First-principles data

2L α-In2Se3 (AbBcA/BaCcB, tetrahedral sides outward) (stacking order: bottom → top, anions: uppercase) was studied in LDA (remark: not checked against measurements; a layer's own planes slip at some shifts, so it may keep its form only by symmetry), where its vertical distance between the nearest atomic planes of adjacent layers equals 2.793 Å, its electrostatic potential of the top vacuum region relative to the bottom one equals 40.7 mV, its interlayer C-mode frequency (rigid-layer approximation) equals 13.8 1/cm, its interlayer breathing frequency ωLB in the rigid-layer model equals 23.4 1/cm and its mean on-site electrostatic potential of the top layer with respect to that of the bottom layer equals 41.4 mV.